[r2SCAN] amorphous InGaZnO4, O atom (neighbours Ga at 1.89 Å (which has 4 O), In at 2.07 Å (5 O), In at 2.14 Å (4 O); 2.32 Å from the defect) at an O vacancy (charge +1; the missing O was bonded to 3 In and 1 Zn; nearest metals Zn at 1.8 Å, In at 2.0 Å, In at 2.3 Å, In at 2.5 Å and Ga at 3.6 Å) (remark: a learned potential made the glass; this form is never the stable one in HSE06): net s spin on the atom (in its PAW sphere) = 0.008 electrons, net p spin on the atom (in its PAW sphere) = 0.070 electrons